formula	space group	system	theory	result
tetragonal AlB2N2P	I-4m2	under uniaxial strain of -3% in the [110] direction	PET-OMAD-S+D3(BJ) (machine-learned potential)	energy relative to the unstrained cell 6.577 meV/atom; uniaxial stress, positive in tension -7.500 GPa
monoclinic BaCaPtO3	C2/m	same cell size and shape as BaSrPtO3	DD-PBE0+SOC	computed smallest direct gap 2.224 eV